{"formula": "CaLu2O4", "sg": "Fd-3m", "xc": "G0W0@r2SCAN, before the exciton", "theoretical band gap by G0W0, before the exciton [eV]": 5.94}
{"formula": "RbLiBeF4", "sg": "I-4", "xc": "r²SCAN", "density [g/cm³]": 2.91, "energy above competing phases [meV/atom]": 79, "cohesive energy [eV/atom]": 4.63}
{"formula": "Cs2InBi", "sg": "I41cd", "xc": "r²SCAN", "theoretical band gap [eV]": 0.6}
{"formula": "Li7Ni2Cl11", "sg": "C2/m", "xc": "r2SCAN+U", "theoretical least direct gap [eV]": 3.06}